{"formula": "SrLaAs₂O₈", "sg": "I4̄", "xc": "OFR2", "DOS within ~0.4 eV of EF [states/eV per atom]": 0.771}
{"formula": "NaLiFe2P2", "sg": "P4mm", "xc": "LDA", "DOS within ~0.4 eV of EF [states/eV per atom]": 0.523}
{"formula": "PdNi₃GeSi₃", "sg": "Pm", "case": "neutral palladium vacancy (V_Pd), 32-atom simulation cell", "xc": "GGA-PBEsol", "DOS within ~0.4 eV of EF [states/eV per atom]": 0.306}
{"formula": "CoCuInSb", "sg": "Pmn2₁", "xc": "GGA-PBEsol", "DOS within ~0.4 eV of EF [states/eV per atom]": 0.533, "G_VRH [GPa]": 48.09, "Hill-averaged Young's modulus [GPa]": 127.0, "highest Γ-point phonon frequency of the simulation cell [cm⁻¹]": 230.6, "ν_VRH": 0.320, "vL (polycrystal) [km s⁻¹]": 4.463}